Simulation summary

* LiSbSe2 (space group I41/amd), (100)-plane biaxial strain: +1.5%, cell clamped out of plane: HSEsol theoretical Eg 0.0 eV
* Ba3ZrTi2O9 (space group Amm2): DFT-PBE theoretical Eg 2.7 eV